Computed values

Crystal & Symmetry & Case & Functional & Result \\
\hline
tetragonal Nb$_{3}$Si$_{2}$ & P4/mbm, No. 127 & silicon-site sodium, substitution level 1/12 & GGA-PBEsol & substitutional energy 4.70 eV \\
cubic Ga$_{4}$P$_{3}$Bi & P$\bar{4}$3m, No. 215 & - & PET-OMat-S+D3(BJ) (machine-learned potential) & volume 22.8 Å³/atom \\
trigonal PtNbHfS$_{6}$ & P3m1, No. 156 & neutral platinum-on-niobium antisite defect, vs. pure elements, 36 atoms/cell & rVV10 & defect formation enthalpy ΔH$_{f}$ 2.61 eV \\
Ga$_{6}$Ir$_{4}$Y & - & (001)-oriented slab, ~9 Å thick, indexed on the ordered crystal's axes, outermost Ga replaced by Cd & mBEEF & WF 4.08 eV \\
tetragonal Ni$_{8}$Zr$_{3}$HfMg$_{4}$ & I4/mmm, No. 139 & - & PET-OMat-S (machine-learned potential) & heat of formation -0.28 eV atom⁻¹ \\
monoclinic SnRh$_{5}$(010) & C2/m, No. 12 & film thickness 7.8 Å & DFT-LDA & WF 5.28 eV \\
cubic CuMoTiZr & F$\bar{4}$3m, No. 216 & titanium-site manganese, substitution level 1/8 & optB86b-vdW & density of states within about 0.4 eV of the Fermi energy 0.791 states/eV per atom; electron spin polarization in an energy window around E$_{F}$ 3.75 %; cell spin magnetic moment 4.237 Bohr magnetons; maximum spin magnetic moment on a single atom 3.122 Bohr magnetons \\
trigonal Eu$_{2}$H$_{3}$Cl & P$\bar{3}$m1, No. 164 & neutral europium-site vacancy, 24 atoms/cell & HSE06 hybrid DFT & theoretical widest gap in the density of states around E$_{F}$ 0.505 eV; theoretical energy separation between the highest filled and lowest empty states 0.000 eV; cell spin magnetic moment 47 Bohr magnetons; maximum spin magnetic moment on a single atom 6.572 Bohr magnetons \\